| formula | symmetry | theory | remark | result |
|---|---|---|---|---|
| TlHgRbCl6 | P312 | HSE | doubtful | hole mass (harmonic mean over directions) 3.791 m_e |
| YLaNa2Te2S2 | P2/m | r²SCAN | doubtful | hole mass (harmonic mean over directions) 0.571 m_e |
| NiFr2Cl6 | Fm-3m | r²SCAN+rVV10 | doubtful | hole mass (harmonic mean over directions) 2.763 m_e |
| PtCaH4 | Immm | GGA-PBEsol | - | hole mass (harmonic mean over directions) 0.447 m_e; shear modulus (Hill average) 19.83 GPa; Young's modulus (Hill average) 52.51 GPa; Poisson's ratio (Hill average) 0.324; longitudinal speed of sound in a polycrystal 3.457 km/s |
| BeZnTe2 | P3m1 | r²SCAN | - | hole mass (harmonic mean over directions) 0.333 m_e |
| PdNaKSe2 | Cmc2_1 | GGA-PBEsol | - | hole mass (harmonic mean over directions) 1.696 m_e; shear modulus (Hill average) 15.58 GPa; Young's modulus (Hill average) 40.23 GPa; Poisson's ratio (Hill average) 0.291; longitudinal speed of sound in a polycrystal 3.462 km/s |
| Rh4Mn4Zr3HfGe4 | P-43m | r²SCAN | - | hole mass (harmonic mean over directions) 0.286 m_e; energy of mixing from ZrMnRhGe and HfMnRhGe in the F-43m structure -0.248 meV/atom |
| ordered Si0.75Ge0.25C | Amm2 | r²SCAN | - | hole mass (harmonic mean over directions) 0.779 m_e; shear modulus (Hill average) 152.4 GPa; Young's modulus (Hill average) 365.7 GPa; energy of mixing from SiC and GeC in the P42/mnm structure 10.94 meV/atom; Poisson's ratio (Hill average) 0.200; Vickers hardness (empirical estimate) 23.01 GPa |
| Ba2SrS3 | Immm | vdW-DF3-opt2 | - | hole mass (harmonic mean over directions) 0.544 m_e |
| CsRbAgP | Ama2 | BLYP | - | hole mass (harmonic mean over directions) 1.694 m_e |
| AgTeI | C2/m | LAK | - | hole mass (harmonic mean over directions) 1.770 m_e |
| beta-tridymite SiO2 | P63/mmc | MS2 | doubtful | hole mass (harmonic mean over directions) 1.475 m_e |